Simulation summary

We ran r²SCAN+D3(BJ) on Cl substituting for S (site 6 of 8) in MoReS4 (Pm) (1 in 16) and found that its unit-cell edge length a is 6.415 Å, its b is 3.103 Å, its lattice parameter c is 11.25 Å, its average of the 3 shortest interatomic distances from the doping site is 2.494 Å and its volume change per atom is 0.018 %.
When Hf2CrMn3 (R-3m, #166) is calculated with r²SCAN (remark: doubtful), the D(E) averaged from about 0.4 eV below to about 0.4 eV above EF is 0.675 states/eV per atom, the spin polarization near EF is -3.52 % and the maximum site-projected spin moment is 2.751 μB.
We ran LDA on a NaLiTe(010) slab (Pnma, #62) (film thickness 4.6 Å) and found that its theoretical bandgap is 1.97 eV.
When a neutral V_Mo center (next to 5 S and 1 Te) in a sheet of Mo3S5Te (relative to the pure elements, supercell of 27 atoms) is calculated with PBEsol, the formation energy is 6.46 eV.